Simulation summary

According to PBEsol ΔSCF on r2SCAN+rVV10 geometries, a surface Hf atom (bonded to 6 O, and to Cl of the adsorbate; 1.1 Å below the adsorbate-free surface's top heavy atom) beside reacted AlCl3 (split into AlCl2 (on Hf and O) and Cl (on Hf)) on pristine (001) facet of m-HfO2 (coverage 0.95 per nm²) (remark: its lab check passed, but had no case like this; the surface is metastable, as it has a lower form; other products may be lower; less sure for a transition metal in a compound) has a Hf 4f7/2 relative binding energy (substrate line set to zero) of 0.15 eV.

According to PBEsol ΔSCF on r2SCAN+rVV10 geometries, a Hf atom (bonded to 4 N, and to 2 O of the surface) of intact adsorbed Hf(NMe2)4 on bare β-Ga2O3(010) (coverage 0.73 per nm²) (remark: not checked against measurements; the surface is metastable, as it has a lower form; partly dissociated, with a bond stretched by over 18%; a bond of the surface opens; less sure for a transition metal in a compound) has a Hf 4f7/2 CLS (reference: Hf bonded to 4 N in gas-phase TDMAHf) of 2.02 eV.

According to PBEsol ΔSCF on r2SCAN+rVV10 geometries, a Hf atom (in C4H13HfN2O; bonded to O and 2 N, and to 3 O of the surface) of the adsorbed product of the step O-Hf(NMe2)3* + H2O → O-Hf(NMe2)2(OH)* + HNMe2 (earlier: Hf(NMe2)4 binds at O-H and loses NMe2 as HNMe2) on hydroxylated (0001) slab of hexagonal La2O3 (OH coverage: 10.0 nm⁻²) (coverage 0.83 per nm²) (remark: not checked against measurements; one of several forms of this termination; the surface is metastable, as it has a lower form; the product may have lower forms; a little less sure, as it converged slowly; less sure for a transition metal in a compound) has a Hf 4f7/2 CLS (reference: Hf bonded to 4 N in gas-phase TDMAHf) of -1.35 eV.

At the HSE06 ΔSCF on r2SCAN+rVV10 geometries level, a Hf atom (in a molecule with no bond to the surface; bonded to 4 N) of intact adsorbed Hf(NEt2)4 on β-Si3N4(0001) surface with 6.0 NH2 and 6.0 NH groups per nm² (coverage 0.67 per nm²) (remark: not checked against measurements; less sure for a transition metal in a compound) shows a core-level Hf 4f7/2 binding-energy shift (relative to Hf bonded to 4 N in gaseous Hf(NEt2)4) of -0.58 eV.